DFT results

At the r2SCAN meta-GGA level, Ca2Pt2Si (C2/c) shows an average Bader charge of Ca of 1.39 e, an average Bader charge of Pt of -1.57 e and an average Bader charge of Si of 0.36 e.